DFT results

WMoAl10 in P312, +2% biaxial strain in the (0001) plane / r²SCAN / electronic density of states near the Fermi level (within about 0.4 eV): 0.191 states/eV per atom